According to v2-sregTM, Ag substituting for Al (site 2 of 3) in MnAl6 [Cmcm] (1 in 24) has a near-Fermi-level density of states (DOS, window half-width ≈ 0.4 eV) of 0.397 states/eV per atom.
At the BEEF-vdW level, S substituting for Se (site 1 of 2) in 3R-NbSe2 [R3m] (1 in 32) (remark: doubtful: the cells may differ in a second way, such as a distortion that only some of them made, so their differences needn't come from the stated change) shows a near-Fermi-level density of states (DOS, window half-width ≈ 0.4 eV) of 0.692 states/eV per atom.
According to BLYP, orthorhombic Mg3WN3 (magnesium tungsten nitride) [Cmcm] has a near-Fermi-level density of states (DOS, window half-width ≈ 0.4 eV) of 0.057 states/eV per atom.
At the TM level, a neutral Ta vacancy in TaSn3S2Se6 [P3m1] (48-atom cell) shows a near-Fermi-level density of states (DOS, window half-width ≈ 0.4 eV) of 0.222 states/eV per atom.
According to rev-vdW-DF2, a neutral vanadium-on-tungsten antisite defect in cubic intermetallic V2W [Fd-3m] (24-site supercell) has a near-Fermi-level density of states (DOS, window half-width ≈ 0.4 eV) of 0.627 states/eV per atom.
According to GGA-PBEsol, monoclinic NbTi5C6 (niobium titanium carbide) [P2/m] has a near-Fermi-level density of states (DOS, window half-width ≈ 0.4 eV) of 0.220 states/eV per atom.
At the r²SCAN+SOC level, a neutral platinum-on-lanthanum antisite defect (14-fold site) in rhombohedral intermetallic La3Pt2 [R-3] (30-site supercell) shows a near-Fermi-level density of states (DOS, window half-width ≈ 0.4 eV) of 0.819 states/eV per atom.
According to GGA-PBEsol, orthorhombic intermetallic La2Cu4AlSn3 [C222] has a near-Fermi-level density of states (DOS, window half-width ≈ 0.4 eV) of 0.399 states/eV per atom.
According to GGA-PBEsol, a phosphorus dopant on a selenium site (site 3 of 3) in monoclinic In6GaTe4Se3 [Cm] (1-in-9 replacement) has a near-Fermi-level density of states (DOS, window half-width ≈ 0.4 eV) of 0.398 states/eV per atom.
According to r²SCAN+rVV10, a cadmium dopant on an aluminum site (site 1 of 3) in orthorhombic intermetallic Ca2Pt3CuAl4 [C222] (1-in-12 replacement) has a near-Fermi-level density of states (DOS, window half-width ≈ 0.4 eV) of 0.440 states/eV per atom.
At the HSE level, Sc2RhGa8 [Cmmm] shows a near-Fermi-level density of states (DOS, window half-width ≈ 0.4 eV) of 0.267 states/eV per atom.
At the v2-sregTM level, WAl3 [C2/m] shows a near-Fermi-level density of states (DOS, window half-width ≈ 0.4 eV) of 0.174 states/eV per atom.